Simulation summary

[PBE] B2Te5 (space group I4/m): unit-cell parameter a = 7.989 Å, length of lattice vector c = 6.162 Å
[PBEsol] TiNbGe2Si2 (space group C2): unit-cell parameter a = 4.878 Å, cell parameter along the b axis = 8.428 Å, length of lattice vector c = 4.986 Å, theoretical density = 6.355 g/cm^3, mean nearest-neighbour distance = 2.578 Å, β (conventional cell) = 119.3 deg
[LDA] beta-Ge3N4 (space group P63/m): unit-cell parameter a = 8.001 Å, length of lattice vector c = 3.064 Å; vs expt.: a = 8.038, c = 3.074 Å (β)
[PBE] CoP3 skutterudite, tellurium replacing phosphorus, Te doping level: 4.17%: unit-cell parameter a = 7.787 Å, doped-site bond distance d_avg, averaged over the 4 nearest neighbours = 2.454 Å, volume change per atom = 2.705 %